First-principles data

compound & system & functional & remark & result \\
\hline
Si-terminated TiSi(210) (lattice constants b < c < a) with adsorbed CH3CH2C & - & rev-vdW-DF2 & - & net Bader charge on the adsorbate -1.35 e; work function change on adsorption (one adsorbate per 0.97 nm²) -0.36 eV; highest harmonic wavenumber of the adsorbate 3017 cm-1 \\
electron-induced loss of a singly charged fluorine cation from gas-phase SnF2(OH)2 leaving neutral SnF(OH)2 and 2 free electrons & - & ωB97M-V//ωB97X-D3(BJ) & not checked against measurements & thermochemical threshold energy at 0 K 22.13 eV \\
amorphous In-Ga-Zn oxide (In:Ga:Zn = 2:1:2) & O atom (bonded to 3 In and 1 Ga; 3.46 Å from the defect) at interstitial H (charge +1; as a hydroxyl; nearest metals In at 2.6 Å, In at 2.7 Å, Zn at 2.7 Å, Zn at 2.8 Å and Zn at 3.0 Å) & LAK on r2SCAN geometries & such values missed their lab check; a learned potential made the glass; the sign means little, as η is near 1 & quadrupole coupling C_Q of ¹⁷O 1.81 MHz \\
rutile TiO2 with 2 Y_Ti and 1 V_O per 24-f.u. cell & most stable ordering identified (P1), optimized at zero stress, undistorted rutile axes labeled so that a ≤ b & DFT-PBEsol & not checked against measurements; the rutile cell can't hold a distortion that may lower it; the cell is polar, so this may be a frozen ferroelectric's response; undoped rutile TiO2 comes out much too soft; includes local shifts around the defects & ionic polarization from formal charges 7.6 μC/cm² \\
brookite TiO2 with 4 Ge for Ti in 8 formula units & one quasi-random cell, stress-free, space group P1 & r2SCAN+rVV10 & not checked against measurements; the brookite cell's phonons weren't tested & shortest lattice constant 5.074 Å; middle lattice constant 5.349 Å; longest lattice constant 8.992 Å; volume per formula unit 30.50 Å³; largest displacement from an ideal site 0.11 Å \\
wurtzite GaN with Zn on 25% of the cation sites and Si on 25% of the cation sites & stress-free, one quasi-random Ga24Zn12Si12N48 cell, lowest unconstrained path found for polarization reversal in 48 formula units & HSE06 on r2SCAN+rVV10 geometries & not checked against measurements & switching barrier 103.9 meV per formula unit \\
N2H4 adsorbed on β-Si3N4(0001) with 6.0 F and 6.0 NH per nm² & coverage 0.67 per nm², intact & rev-vdW-DF2//r2SCAN+rVV10 & not checked against measurements & adsorption energy (negative if bound) -0.50 eV \\
rock-salt magnesia & vacancy–sodium complex (VO–NaMg), most stable configuration of each charge state & DD-r2SCAN & not checked against measurements & relaxation volume (charge +1, Fermi level at the valence band top) 7.8 Å³; relaxation volume (charge +1, Fermi level at the conduction band bottom) 18.1 Å³; slope of the formation energy with tensile biaxial strain in the (001) plane (charge +1, Fermi level at the valence band top, minimum over orientations) -176 meV/%; slope of the formation energy with tensile biaxial strain in the (001) plane (charge +1, Fermi level at the valence band top, maximum over orientations) -96 meV/%; slope of the formation energy with tensile strain under uniaxial stress along [110] (charge +1, Fermi level at the valence band top, minimum over orientations) -82 meV/%; slope of the formation energy with tensile strain under uniaxial stress along [110] (charge +1, Fermi level at the valence band top, maximum over orientations) -45 meV/% \\
amorphous In-Ga-Zn-O (In:Ga:Zn = 1:3:6) & Zn atom (bonded to 4 O; 3.62 Å from the defect) at interstitial H (charge +1; as a hydroxyl; nearest metals Ga at 2.4 Å, Zn at 2.4 Å, Ga at 2.6 Å, In at 2.9 Å and Ga at 3.1 Å) & LAK on r2SCAN geometries & such values missed their lab check; a learned potential made the glass & quadrupole coupling C_Q of ⁶⁷Zn 29.7 MHz \\
silicon–hydrogen bond hydrolysis by liquid water for silicon modeled as a SiH(SiH3)2-H cluster & pure water, 3 explicit water molecules added, via the associative pathway & ωB97M-V/SMD//B3LYP-D4 & this method missed its lab check & Gibbs energy barrier at 25 °C (largest rise from the reactants or any minimum reached first) 127.8 kJ/mol; log10 of the Eyring rate per bond in s⁻¹ (25 °C, in pure water) -9.6 \\
gas-phase dissociative ionization e⁻ + GaMe(tBu) → Ga(tBu)⁺ + CH3 + 2 e⁻ & - & r2SCAN-D4//ωB97X-D3(BJ) & not checked against measurements & thermochemical threshold energy at 0 K 8.14 eV \\
aqueous cleavage of the Si-N bond of SiH2(NH2)-NHSiH3 (a cluster model of hydrogen-rich nitride or polysilazane) by F⁻ & 3 extra explicit H2O, [etchant] = 1 M, associative pathway & ωB97M-V/C-PCM//B3LYP-D4 & this method missed its lab check & Gibbs energy of the reactant complex relative to the separated reactants (25 °C) 29.5 kJ/mol; Gibbs energy of the first transition state relative to the separated reactants (Si-F forms, 25 °C) 50.0 kJ/mol; Gibbs energy of the first intermediate relative to the separated reactants (adduct, 25 °C) 30.8 kJ/mol; Gibbs energy of the second transition state relative to the separated reactants (H transfer, 25 °C) 44.1 kJ/mol; Gibbs energy of the second intermediate relative to the separated reactants (adduct, 25 °C) 28.8 kJ/mol; Gibbs energy of the third transition state relative to the separated reactants (Si-O forms, 25 °C) 66.2 kJ/mol \\
reaction [TiF(OH)(H2O)4]²⁺ ⇌ [TiOF(H2O)4]⁺ + H⁺ in aqueous solution & - & DLPNO-CCSD(T)/CBS//B3LYP-D4 plus ωB97M-V/SMD solvation with no outer waters and a literature proton hydration energy & the same calculation in ωB97M-V/SMD missed its lab check; the method's mean absolute error on like measurements is 4.4 log units & pKa at 25 °C -14.2 \\
L12 NbZn3 & - & r2SCAN + Boltzmann transport with electron-phonon scattering & this method missed its lab check on Hall coefficients for a constant mean free path; may not be converged & ordinary weak-field Hall coefficient at 295 K (negative if electron-like) 0.165 ×10⁻¹⁰ m³/C; phonon-limited Hall mobility at 295 K 1.4 cm²/(V s) \\
NO adsorbate on PtSi(011) with Si termination, indexed with axes b < a < c & - & optB88-vdW//rev-vdW-DF2 & the same calculation in rev-vdW-DF2 missed its lab check on binding energies & harmonic free energy of adsorption at 10 Pa (200 °C) -0.17 eV; harmonic free energy of adsorption at 10 Pa (300 °C) 0.09 eV; harmonic free energy of adsorption at 10 Pa (400 °C) 0.34 eV \\
reaction HNSi(g) + e⁻ → NH(g) + Si⁻(g) & parent molecule: iminosilylene & PBE0-D3(BJ)//ωB97X-D3(BJ) & not checked against measurements & thermochemical threshold energy at 0 K 4.81 eV \\
Hf solute at the (10-11)[1-210] symmetrical tilt grain boundary in hcp Ru & one segregated atom for every 0.66 nm² of boundary & RPBE & only its sign in r2SCAN was checked against measurements & Rice-Wang change in the work of separation per solute atom (negative if embrittling) (solute at its most stable site on either fracture surface) -0.56 eV \\
adsorbed cyclo-CH(O)CH2CH2CHCHCH on the (111) surface of rhodium & - & optB88-vdW//rev-vdW-DF2 & the same calculation in rev-vdW-DF2 missed its lab check & formation energy (against H2O(g), CH4(g) and H2(g)) 4.81 eV \\
elementary step cyclo[CH2CH2CH2CH2CHCH]_ads → cyclo[CH2CH2CH2CHCHCH]_ads + H_ads at the Si-terminated Mo3Si(110) surface & - & r2SCAN+rVV10//rev-vdW-DF2 & the same calculation in rev-vdW-DF2 missed its lab check & activation barrier from the adsorbed reactant 0.49 eV; energy of the transition state relative to the gas-phase reactant -0.19 eV \\
Ni at the Σ19 (116)[1-10] symmetric tilt grain boundary in bcc Mo & X_Mo substitutional at the GB, distance to GB plane 1.9 Å, one X atom per 0.61 nm² & DFT-r2SCAN & this method missed its lab check & segregation energy from a substitutional site in bulk Mo (negative if bound) -1.41 eV \\
amorphous In-Ga-Zn-O (In:Ga:Zn = 10:1:1) & In atom (bonded to 4 O; 2.98 Å from the defect) at an O vacancy (charge +2; the missing O was bonded to 3 In; nearest metals In at 2.3 Å, In at 2.5 Å, In at 3.0 Å, In at 3.2 Å and In at 3.5 Å) & HSE06 on r2SCAN geometries & such values missed their lab check, which had only other elements; a learned potential made the glass; the sign means little, as η is near 1 & quadrupole coupling C_Q of ¹¹⁵In -235 MHz \\
m-zirconium dioxide & interstitial carbon atom (C_i), in the most stable geometry along its diffusion pathway & DFT-HSE06 & not checked against measurements & lowest principal value of the elastic dipole (positive if it expands the crystal) (charge -2, Fermi level at the valence band top) 5.6 eV; middle principal value of the elastic dipole (positive if it expands the crystal) (charge -2, Fermi level at the valence band top) 10.2 eV; highest principal value of the elastic dipole (positive if it expands the crystal) (charge -2, Fermi level at the valence band top) 18.5 eV \\
reactant complex of the gas-phase reaction HfCpCl3 + C6H5OH → Hf(OC6H5)CpCl2 + HCl & singlet; second reactant: a molecular model of a phenolic hydroxyl; surface modeled: an oxidised carbon mask, or a resist & ωB97X-D3(BJ) & - & H-Cl distance (bond that the reaction forms) 2.24 Å; H-Cl Mayer bond order (bond that the reaction forms) 0.07 \\
gas-phase dissociative ionization e⁻ + Te(OH)(OMe) → Te(OH)⁺ + OCH3 + 2 e⁻ & - & PBE0-D3(BJ)//ωB97X-D3(BJ) & not checked against measurements & thermochemical threshold energy at 0 K 10.78 eV \\
fluorinated (-111) surface of monoclinic ZrO2 with 18.0 F atoms per nm² & reaction Zr* + 4 F* + 2 C2H6(g) → Zr vacancy + ZrF2(C2H5)2(g) + 2 HF(g) at a top Zr atom (originally bonded to already come out onto the surface, 6.4 Å from its site, and has 6 F), after surface restructuring, in a cell of 1.33 nm² & RPBE//r2SCAN+rVV10 & r2SCAN+rVV10 missed its lab check on which materials etch; the surface has many rebuilt forms, and lower ones may exist; the surface is metastable, as it has a lower form & overall reaction energy per atom removed 5.99 eV \\
aq. reaction producing CH3COOH + Si(OH)(SiH3)3 from CH3C(O)OOH + SiH(SiH3)3 & undissociated species, c = 1 mol/L, pure H2O as implicit solvent only & ωB97M-V/SMD//B3LYP-D4 & checked against only a few measurements & Gibbs energy of reaction at 25 °C -395.1 kJ/mol; electronic energy of reaction -402.5 kJ/mol \\
missing O atom with H added, near the boundary of amorphous HfO2 on amorphous InGaZn4O7 & d_int = 0.6 Å (in a-InGaZn4O7, from interface #1) & HISS & one site in one model; a nearby site is lower; a lower state of another sort isn't counted; includes a wider rearrangement of the stack; a lower structure may be missing; the passivant doesn't stay bonded at the defect; its depth differs with its charge; not checked against measurements & passivation reaction energy (negative if exothermic) exchanging atoms with H2 molecules (Fermi level at mid-gap of amorphous InGaZn4O7) -3.18 eV \\
wurtzite AlN with 8.33% Y on the cation sublattice & 0 GPa, one Al44Y4N48 quasirandom supercell, spatially uniform +P to −P switching through P6_3/mmc & DFT (LDA) & the same calculation in r2SCAN+rVV10 missed its lab check; real films switch at far lower fields & intrinsic coercive field from the path's steepest slope (forward) 25.0 MV/cm; intrinsic coercive field from the path's steepest slope (backward) 24.9 MV/cm \\
amorphous form of InGaZnO4 & Zn atom (neighbours O at 1.99, 1.99 and 2.00 Å; H at 1.59 Å; nearest metal Zn at 2.69 Å; 1.59 Å from the defect) at an O vacancy holding two H (charge 0; as two H on metals; the missing O was bonded to 1 Ga and 3 Zn; nearest metals Zn at 1.7 Å, Zn at 1.9 Å, Zn at 2.5 Å, Ga at 3.1 Å and In at 3.4 Å) & HSE06 on r2SCAN geometries & such values missed their lab check; a learned potential made the glass & quadrupole coupling C_Q of ⁶⁷Zn -20.7 MHz; field-gradient asymmetry η 0.25 \\
wurtzite Al0.75Sc0.25N with Hf on 6.25% of the cation sites and compensating vacancies on 2.08% of the cation sites & (0001) film at +2% biaxial strain, one quasi-random Al32Sc12Hf3N48 cell, single domain & r2SCAN+rVV10 & not checked against measurements; functionals disagree widely & piezoelectric constant e33 3.34 C/m² \\
SiOCH, modeled as methylated amorphous SiO2 with 2.8 Si-CH3 and 1.4 OH per nm² & bis(ethylcyclopentadienyl)ruthenium adsorbed on a full inhibitor layer of acetic acid (bound by AcOH + OH* → C2H3O2* + H2O; 0.7 per nm²), 1.45 nm² supercell & transition-state theory on HSE06-D3(BJ)//r2SCAN+rVV10 & not checked against measurements; one patch of a glass that a learned potential made; the slab may have a lower form; with estimated vibrations & Arrhenius activation energy of molecular desorption (250 °C) 0.69 eV; log10 of the rate constant of molecular desorption in s⁻¹ (150 °C) 10.0; log10 of the rate constant of molecular desorption in s⁻¹ (250 °C) 11.6; log10 of the rate constant of molecular desorption in s⁻¹ (350 °C) 12.7 \\
wurtzite GaN with 50% Sc on the cation sublattice & (0001) epitaxial film, -3% biaxial strain, alloy modeled by one Ga24Sc24N48 SQS & DFT (LDA) & not checked against measurements & static permittivity perpendicular to c (at fixed strain) 11.10; static permittivity along c (at fixed strain) 13.35 \\